A surface Zn atom (bonded to 4 O; 2.5 Å below the adsorbate-free surface's top heavy atom) beside the adsorbed product of the step O-AlMe2* + H2O → O-AlMe(OH)* + CH4 (earlier: AlMe3 monomer binds at O-H and loses Me as CH4) on amorphous InGaZnO4 with 6.9 OH per nm² (coverage 0.86 per nm²) was studied in r2SCAN ΔSCF on r2SCAN+rVV10 geometries (remark: its lab check passed, but had no case like this; one small patch, and a learned potential made the glass; the surface is metastable, as it has a lower form; the product may have lower forms), where its Zn 2p3/2 chemical shift referenced to the substrate's own Zn 2p3/2 line equals 0.13 eV, its Zn 2p3/2 XPS shift due to initial-state effects, measured from the substrate's own peak equals -0.08 eV and its final-state (screening) contribution to the Zn 2p3/2 binding energy shift from the substrate line equals 0.21 eV.